First-principles data

Mo (110), bare, reaction Hacac → acac* + H* (by O-H scission; Hacac = acetylacetone (enol)), lateral cell area: 1.12 nm²
functional: r2SCAN+rVV10
O-H distance at the transition state (a bond that the reaction breaks): 1.27 Å
lower bound on the transition state's imaginary frequency: 1319 cm-1

Cu (111), bare, reaction PhCOOH → C7H5O2* + H* (by O-H scission; PhCOOH = benzoic acid), lateral cell area: 0.88 nm²
functional: r2SCAN+rVV10
O-H distance at the transition state (a bond that the reaction breaks): 1.41 Å
lower bound on the transition state's imaginary frequency: 1211 cm-1
zero-point correction to the transition-state energy (relative to the separated reactants): -0.24 eV